Computed values

compound  space group  theory  result  experimental value
Rb2Na4P6O18·6H2O  P-1  DFT-r2SCAN  gap slope with pressure 122 meV/GPa; calculated gap slope with log volume -3.17 eV; calculated least direct gap slope with log volume -3.20 eV; hydrostatic bulk modulus 25.9 GPa  -
LiYbP4O12  C2/c  DFT-r2SCAN  gap slope with pressure 24.9 meV/GPa; calculated gap slope with log volume -1.46 eV; calculated least direct gap slope with log volume -1.45 eV; log moment slope with log volume 0.01; hydrostatic bulk modulus 58.9 GPa  -
ordered MgTe0.2Se0.8  I-4m2  r2SCAN+rVV10  gap slope with pressure 66.7 meV/GPa; calculated gap slope with log volume -3.20 eV; calculated least direct gap slope with log volume -3.49 eV; hydrostatic bulk modulus 48.0 GPa  -
P  P-3m1  r2SCAN+rVV10  gap slope with pressure -501 meV/GPa; calculated gap slope with log volume 8.81 eV; calculated least direct gap slope with log volume 1.42 eV; hydrostatic bulk modulus 17.6 GPa  P (black, Cmce): bulk modulus = 30.4 GPa (298 K, isothermal)
Sr2CeS4  Pbam  r2SCAN+rVV10  gap slope with pressure 16.0 meV/GPa; calculated gap slope with log volume -0.85 eV; calculated least direct gap slope with log volume -0.88 eV; hydrostatic bulk modulus 52.9 GPa  -
RbIn(SeO3)2  Pnma  DFT-r2SCAN  gap slope with pressure 33.0 meV/GPa; calculated gap slope with log volume -0.97 eV; calculated least direct gap slope with log volume -0.97 eV; hydrostatic bulk modulus 29.4 GPa  -
Ba6N3HBr2  P-3m1  r2SCAN+rVV10  gap slope with pressure -56.4 meV/GPa; calculated gap slope with log volume 2.32 eV; calculated least direct gap slope with log volume 2.26 eV; hydrostatic bulk modulus 41.2 GPa  -
Cs2PtC2  P-3m1  DFT-r2SCAN  gap slope with pressure 4.3 meV/GPa; calculated gap slope with log volume -0.12 eV; calculated least direct gap slope with log volume -0.50 eV; hydrostatic bulk modulus 26.9 GPa  -